Calculated properties

Within r²SCAN+rVV10, monoclinic TlHgInCl4 (C2/m) is found to have an energy above the convex hull of 144 meV atom⁻¹, a cohesive energy (E_coh) of 2.63 eV/atom, a theoretical density of 4.20 g/cm3 and a formation energy E_f calculated with spin–orbit coupling (SOC) of -1.021 eV/atom. Within DFT-r2SCAN, Ca2AgRh3O8 (R3m) is found to have a net spin moment of 0.00 μB/atom.